Computed values

With r²SCAN, we obtain for rhombohedral In₄AlAs₄Sb (R3m) (remark: without LO-TO splitting) a highest Γ-point phonon frequency of 356 cm^-1. With BLYP+D3(BJ)-ATM, we obtain for tetragonal Sr₂PtH₄ (I4/mmm) a formation energy per atom of -0.8 eV/atom.